| Compound | Symmetry | System | Method | Density of states within about 0.4 eV of the Fermi level [states/eV per atom] |
|---|---|---|---|---|
| Pt3 S2 Se3 Te1 | P3m1 | neutral Pt vacancy defect (next to 3 Se and 3 Te), periodic cell with 36 atoms | rVV10 | 0.343 |
| Ag1 Al4 Ni1 Sr2 | Pm | - | vdW-DF2 | 0.468 |